DFT results

- freestanding anatase-phase (I41/amd) TiO₂ nanosheet with (100) faces and 8 cation layers, both in-plane lattice parameters strained by -2%, bare faces: r2SCAN+rVV10 (remark: not checked against measurements; these methods wrongly put other TiO2 phases below rutile) energy relative to the bulk rutile (P42/mnm) phase without strain 275.8 meV per cation, energy of the equally strained crystal that it was cut from relative to the bulk rutile (P42/mnm) phase without strain 24.2 meV per cation